rock-salt MgO supercell with 6 of its 16 Mg atoms replaced by Be, most stable configuration found, fully relaxed, P1 symmetry, pseudocubic a ≤ b ≤ c; DFT (PBEsol) (remark: not checked against measurements; the rock-salt cell is probably only metastable; the rock-salt cell is far from its ideal form; includes local shifts around the defects); mean polar displacement Δ_Mg along a: 0.220 Å; b component of the average Mg polar displacement: 0.216 Å; polar displacement parallel to c averaged over magnesium sites: 0.094 Å; ionic polarisation using formal charges: 17.2 μC/cm²
rock-salt MgO with 4 Be for Mg in 16 formula units, one quasi-random cell, (111) film at -2% biaxial strain, space group P1, pseudocubic axes a ≤ b ≤ c; DFT-LDA (remark: not checked against measurements; for one orientation of the dopants; includes local shifts around the defects); mean polar displacement Δ_Mg along a: 0.027 Å; b component of the average Mg polar displacement: 0.038 Å; polar displacement parallel to c averaged over magnesium sites: 0.016 Å; ionic polarisation using formal charges: 35.1 μC/cm²